Crystal & Space group & Method & Result \\
\hline
scheelite-type BaWO4 & I41/a & HSE06 & calculated minimum vertical gap between the valence and conduction bands 6.35 eV \\
Zn7Si3O12Te & P-43n & HSE06 & calculated minimum vertical gap between the valence and conduction bands 4.27 eV; calculated E_g (with SOC) 4.07 eV \\